Simulation summary

Formula; Space group; Theory; Result
TlCu2VO5; P4mm; r2SCAN+U+rVV10; "shear modulus 25 GPa; Young's modulus 64 GPa"
AgHgZnGaSe4; I-4; r2SCAN+rVV10; "shear modulus 18 GPa; Young's modulus 50 GPa"
Hf4Rh3Pt9; Pm-3m; r2SCAN; "shear modulus 112 GPa; Young's modulus 292 GPa"
LaNiRhGa2; P4/nmm; r2SCAN; "shear modulus 40 GPa; Young's modulus 108 GPa"
SrCaBN2Cl; Pnma; r2SCAN; "shear modulus 26 GPa; Young's modulus 67 GPa"
Ti9N10; Cmmm; r2SCAN; "shear modulus 189 GPa; Young's modulus 461 GPa"
AgCu9Be5Si5Te20; I-4; r2SCAN+rVV10; shear modulus 32 GPa
CaAl2SiO6; P-1; r2SCAN; "shear modulus 83 GPa; Young's modulus 209 GPa"
W2GaB2; Pmmn; r2SCAN; "shear modulus 173 GPa; Young's modulus 430 GPa"
PrBO3; Pnma; r2SCAN; "shear modulus 57 GPa; Young's modulus 147 GPa"
SrCu2GeSe4; P3_121; r2SCAN+rVV10; "shear modulus 26 GPa; Young's modulus 67 GPa"
SnClF2; Cm; r2SCAN+rVV10; "shear modulus 16 GPa; Young's modulus 41 GPa"
SnNb6O16; C2/c; r2SCAN; "shear modulus 62 GPa; Young's modulus 158 GPa"
Li3SbTe3; Pna2_1; r2SCAN+D4; "shear modulus 9 GPa; Young's modulus 23 GPa"
Cu2BeSiS4; I-4; r2SCAN+rVV10; "shear modulus 48 GPa; Young's modulus 123 GPa"
Ac2TeSe2; I-42d; r2SCAN; "shear modulus 24 GPa; Young's modulus 61 GPa"
Mg3Pd20Si6; I4/mmm; r2SCAN; "shear modulus 48 GPa; Young's modulus 130 GPa"
HfV(PO4)3; R-3; r2SCAN; "shear modulus 44 GPa; Young's modulus 106 GPa"
V2Ru3Ir3; P-6m2; r2SCAN; "shear modulus 173 GPa; Young's modulus 442 GPa"
ErTi31C31H; C2/m; r2SCAN; "shear modulus 185 GPa; Young's modulus 446 GPa"
Zr14N19; C2/m; r2SCAN; "shear modulus 104 GPa; Young's modulus 264 GPa"
ZnAlSiN3; P2_1; r2SCAN; "shear modulus 128 GPa; Young's modulus 320 GPa"
PaAl2; P6/mmm; r2SCAN; "shear modulus 80 GPa; Young's modulus 189 GPa"
TiNiGe half-Heusler; -; PBEsol; "shear modulus 91 GPa; Young's modulus 230 GPa"
Sc16Al5N12; Pmma; r2SCAN; "shear modulus 111 GPa; Young's modulus 267 GPa"
NaLiTlMgSbSe4; R3m; r2SCAN; "shear modulus 20 GPa; Young's modulus 51 GPa"
Ca3Ir4Ge13; Pm-3n; r2SCAN; "shear modulus 61 GPa; Young's modulus 154 GPa"
ordered Hf0.75Ti0.25C; Pm-3m; r2SCAN; "shear modulus 191 GPa; Young's modulus 456 GPa"
CsZr4N5; R-3m; r2SCAN+rVV10; "shear modulus 98 GPa; Young's modulus 247 GPa"
ScHfO2; P-3m1; r2SCAN; "shear modulus 76 GPa; Young's modulus 199 GPa"
Ba3AlAs3; Cmce; r2SCAN+rVV10; "shear modulus 20 GPa; Young's modulus 52 GPa"
Rh5Bi8; C2/m; r2SCAN+rVV10; "shear modulus 22 GPa; Young's modulus 59 GPa"